First-principles data

| compound | space group | method | result |
|---|---|---|---|
| CaAg2VO4 | No. 2 | r2SCAN+U | density 5.63 g/cm³; energy above competing phases 24 meV/atom; states at Fermi level 0.04 per eV per atom |
| BaHf2O5 | No. 12 | r²SCAN | density 8.35 g/cm³; cohesive energy 7.29 eV/atom |
| Zr2GeN4 | No. 62 | r²SCAN | density 6.60 g/cm³; energy above competing phases 237 meV/atom; cohesive energy 5.94 eV/atom |
| BaIn2ZrSe6 | No. 12 | r²SCAN | density 5.55 g/cm³; energy above competing phases 121 meV/atom; cohesive energy 4.01 eV/atom |